Calculated properties

With r²SCAN+rVV10, we obtain for a (211)-oriented surface of C15 ScAl2 [Fd-3m] a γ_surf of 1.65 J/m^2. Calculations on a (112)-oriented surface of Ba(AsF6)(BF4) [Pnma] with r2SCAN yield a γ_surf of 0.28 J/m^2. With r2SCAN, we obtain for a (0001)-oriented surface of CuRu2O6 [P321] a γ_surf of 1.35 J/m^2. With r2SCAN, we obtain for the (10-1) surface of Lu11Y12HfO26(O2)11 [P1] a γ_surf of 1.23 J/m^2. Calculations on the (121) surface of Y6InSi2 [Immm] with r2SCAN yield a γ_surf of 1.19 J/m^2. Calculations on a (33-1)-oriented surface of Mg3Se2S [Cc] with r2SCAN yield a γ_surf of 0.58 J/m^2. Calculations on the (0001) surface of AuSn3Se2 [P-3m1] with r²SCAN+rVV10 yield a γ_surf of 0.40 J/m^2. Calculations on the (321) surface of A15 V3Si [Pm-3n] with r2SCAN yield a γ_surf of 2.63 J/m^2. Calculations on a (100)-oriented surface of epsilon-Ag2V4O11 with r2SCAN yield a γ_surf of 0.30 J/m^2. With r2SCAN, we obtain for a (310)-oriented surface of Hf2AlSi2 [P4/mbm] a γ_surf of 1.42 J/m^2. Calculations on a (100)-oriented surface of spinel Y2MgTe4 with r2SCAN (remark: may be polar) yield a γ_surf of 0.52 J/m^2. With r2SCAN, we obtain for the (111) surface of Er2Ti2O7 [Fd-3m] a γ_surf of 1.25 J/m^2. With r2SCAN, we obtain for a (11-20)-oriented surface of CdAlSbS [R3m] a γ_surf of 0.47 J/m^2. Calculations on a (001)-oriented surface of Fe3Ni4 [I4/mmm] with r2SCAN yield a γ_surf of 2.33 J/m^2. With r²SCAN+rVV10, we obtain for the (111) surface of C6ON4 [P21/c] a γ_surf of 0.16 J/m^2. With r²SCAN+rVV10, we obtain for a (20-21)-oriented surface of LaNbGe3 [P6_3/mmc] a γ_surf of 1.40 J/m^2. Calculations on a (0001)-oriented surface of Ba2RhZn [P6_3/mmc] with r²SCAN+rVV10 yield a γ_surf of 0.26 J/m^2. Calculations on the (21-30) surface of Hf5CuPb3 [P63/mcm] with r2SCAN yield a γ_surf of 1.43 J/m^2. With r2SCAN, we obtain for the (20-1) surface of AgHgGaS3 [Cm] a γ_surf of 0.32 J/m^2. With r2SCAN, we obtain for a (121)-oriented surface of Sr2Rh2Zn [Immm] a γ_surf of 0.87 J/m^2. With r2SCAN, we obtain for a (0001)-oriented surface of PbGe(BO3)2 [R-3] (remark: may be polar) a γ_surf of 1.88 J/m^2. Calculations on a (105)-oriented surface of AgZn2InS4 [I-4] with r2SCAN yield a γ_surf of 0.60 J/m^2. With r2SCAN, we obtain for a (01-12)-oriented surface of Sc8C3N [R-3m] a γ_surf of 1.23 J/m^2. With r²SCAN+rVV10, we obtain for a (113)-oriented surface of La2HgSb4 [P-4m2] a γ_surf of 0.80 J/m^2.